| Formula | Symmetry | Case | Theory | Result |
|---|---|---|---|---|
| MnFeNi2 | Pmmm | (100) in-plane biaxial strain of +1% | DFT-PBEsol | net magnetization 1.87 Bohr magnetons per atom |
| MnI2 | C2/m | - | DFT (LDA) | atomic volume 30.9 A^3/atom |